First-principles data

[r2SCAN] barium aluminum niobate(112̄3) surface (space group P6₃/mmc): specific surface energy = 1.2 J/m²
[r2SCAN] AlAsBBiO₆(100) surface (space group P2₁): specific surface energy = 0.6 J/m²
[r2SCAN] Be₃Ir₄V(012) surface (space group Pmmn): specific surface energy = 3.0 J/m²
[r2SCAN] OsPt₇Ru₈Sc₁₅V(0001) surface (space group R3m): specific surface energy = 2.0 J/m²
[r²SCAN+rVV10] Bi₃PtSr₅(112̄2) surface (space group P6₃/mcm): specific surface energy = 0.6 J/m²
[r2SCAN] Au₄Pd₅Sc(010) surface (space group Cmmm): specific surface energy = 1.0 J/m²
[r2SCAN] gamma-sodium aluminate(100) surface: specific surface energy = 1.4 J/m²
[r²SCAN+rVV10] ordered GaSb₀.₂As₀.₈(100) surface (space group I4̄): specific surface energy = 0.9 J/m²